{"formula": "trigonal Sr₃Cu₂RuO₉", "sg": "P-3m1", "xc": "r2SCAN", "elastic shear modulus [GPa]": 74.9, "Young's modulus E [GPa]": 194, "lateral contraction ratio ν": 0.29, "volumetric mass density [g/cm³]": 6.02, "incompressibility K [GPa]": 155, "universal anisotropy factor AU": 0.19}
{"formula": "orthorhombic V₆ZnAl", "sg": "Amm2", "xc": "r2SCAN", "elastic shear modulus [GPa]": 64.7, "Young's modulus E [GPa]": 167, "lateral contraction ratio ν": 0.30, "volumetric mass density [g/cm³]": 5.91, "incompressibility K [GPa]": 136, "universal anisotropy factor AU": 1.0}
{"formula": "tetragonal RbFeF₄ (rubidium iron tetrafluoride)", "sg": "P4/mmm", "xc": "r2SCAN+U", "elastic shear modulus [GPa]": 16.7, "Young's modulus E [GPa]": 45.5, "lateral contraction ratio ν": 0.36, "volumetric mass density [g/cm³]": 3.71, "incompressibility K [GPa]": 52.9, "universal anisotropy factor AU": 19}
{"formula": "orthorhombic Sr₂AgF₈", "sg": "Immm", "xc": "r2SCAN", "elastic shear modulus [GPa]": 29.0, "Young's modulus E [GPa]": 75.0, "lateral contraction ratio ν": 0.30, "volumetric mass density [g/cm³]": 4.98, "incompressibility K [GPa]": 60.5, "universal anisotropy factor AU": 0.84}